Q: What does scalar-relativistic MP2 give for an isolated neutral Ne–Tl atom pair (lowest electronic state found, relative to the separated-atom limit) (remark: not checked against measurements)?
A: The interaction energy (0.25 Å apart) is 7797.7 eV, the interaction energy (0.3 Å apart) is 5011.8 eV, the interaction energy (0.35 Å apart) is 3383.9 eV, the interaction energy (0.4 Å apart) is 2376.2 eV, the interaction energy (0.45 Å apart) is 1711.6 eV and the interaction energy (0.5 Å apart) is 1252.9 eV.

Q: What does scalar-relativistic CCSD(T) give for an isolated neutral P–Os atom pair (lowest electronic state found, relative to the separated-atom limit) (remark: not checked against measurements; lacks spin-orbit coupling, which matters here)?
A: The interaction energy (1.5 Å apart) is 7.124 eV, the interaction energy (1.6 Å apart) is 2.018 eV, the interaction energy (1.8 Å apart) is -2.755 eV and the interaction energy (2 Å apart) is -3.740 eV.

Task: estimate the scalar-relativistic CCSD(T) result for an isolated neutral Mn–Cd atom pair (lowest electronic state found, relative to the separated-atom limit) (remark: not checked against measurements).
Answer: interaction energy (0.7 Å apart) 584.1 eV, interaction energy (0.8 Å apart) 348.0 eV, interaction energy (0.9 Å apart) 218.7 eV, interaction energy (1 Å apart) 142.8 eV, interaction energy (1.1 Å apart) 96.02 eV and interaction energy (1.3 Å apart) 44.68 eV

Q: What does scalar-relativistic ωB97M-V give for an isolated neutral Cr–In atom pair (lowest electronic state found, relative to the separated-atom limit) (remark: not checked against measurements)?
A: The interaction energy (0.25 Å apart) is 11886.4 eV, the interaction energy (0.3 Å apart) is 7636.9 eV, the interaction energy (0.35 Å apart) is 5140.4 eV, the interaction energy (0.4 Å apart) is 3591.3 eV, the interaction energy (0.45 Å apart) is 2593.5 eV and the interaction energy (0.5 Å apart) is 1922.1 eV.

Q: What does scalar-relativistic Hartree-Fock give for an isolated neutral Ne–Hg atom pair (lowest electronic state found, relative to the separated-atom limit) (remark: not checked against measurements)?
A: The interaction energy (0.25 Å apart) is 7695.6 eV, the interaction energy (0.3 Å apart) is 4937.0 eV, the interaction energy (0.35 Å apart) is 3326.2 eV, the interaction energy (0.4 Å apart) is 2332.4 eV, the interaction energy (0.45 Å apart) is 1677.8 eV and the interaction energy (0.5 Å apart) is 1226.4 eV.

Task: estimate the scalar-relativistic MP2 result for a pair of neutral Na atoms in vacuum (lowest electronic state found, relative to the separated-atom limit) (remark: not checked against measurements).
Answer: interaction energy (2.4 Å apart) -0.164 eV and interaction energy (2.6 Å apart) -0.373 eV

Task: estimate the scalar-relativistic Hartree-Fock result for an isolated neutral H–Zr atom pair (lowest electronic state found, relative to the separated-atom limit) (remark: not checked against measurements).
Answer: interaction energy (0.05 Å apart) 7664.5 eV, interaction energy (0.07 Å apart) 4801.4 eV, interaction energy (0.1 Å apart) 2817.0 eV, interaction energy (0.125 Å apart) 1959.7 eV, interaction energy (0.15 Å apart) 1423.9 eV and interaction energy (0.2 Å apart) 826.0 eV

Task: estimate the scalar-relativistic CCSD(T) result for an isolated neutral Br–Lu atom pair (lowest electronic state found, relative to the separated-atom limit) (remark: not checked against measurements; less sure, as one determinant describes the pair poorly).
Answer: interaction energy (1.1 Å apart) 129.5 eV and interaction energy (1.2 Å apart) 85.39 eV

Task: estimate the scalar-relativistic Hartree-Fock result for an isolated pair of neutral Fe and Pb atoms (lowest electronic state found, relative to the separate atoms) (remark: not checked against measurements).
Answer: interaction energy (0.35 Å apart) 7649.4 eV, interaction energy (0.4 Å apart) 5223.0 eV, interaction energy (0.45 Å apart) 3695.8 eV, interaction energy (0.5 Å apart) 2678.9 eV, interaction energy (0.6 Å apart) 1442.6 eV and interaction energy (0.7 Å apart) 809.2 eV

Q: What does scalar-relativistic r2SCAN give for an isolated neutral Be–Bi atom pair (lowest electronic state found, relative to the separated-atom limit) (remark: not checked against measurements)?
A: The interaction energy (0.45 Å apart) is 780.0 eV, the interaction energy (0.5 Å apart) is 583.9 eV, the interaction energy (0.6 Å apart) is 344.9 eV and the interaction energy (0.7 Å apart) is 208.3 eV.

Task: estimate the scalar-relativistic r2SCAN result for an isolated neutral C–Si atom pair (lowest electronic state found, relative to the separated-atom limit) (remark: not checked against measurements).
Answer: interaction energy (0.7 Å apart) 85.89 eV, interaction energy (0.8 Å apart) 54.95 eV, interaction energy (0.9 Å apart) 34.86 eV, interaction energy (1 Å apart) 20.81 eV, interaction energy (1.1 Å apart) 11.06 eV and interaction energy (1.2 Å apart) 4.584 eV

Q: What does scalar-relativistic LDA give for an isolated neutral Mg–Zn atom pair (lowest electronic state found, relative to the separated-atom limit) (remark: not checked against measurements)?
A: The interaction energy (0.5 Å apart) is 712.0 eV, the interaction energy (0.6 Å apart) is 412.7 eV, the interaction energy (0.7 Å apart) is 251.9 eV, the interaction energy (0.8 Å apart) is 151.3 eV, the interaction energy (0.9 Å apart) is 91.64 eV and the interaction energy (1 Å apart) is 57.37 eV.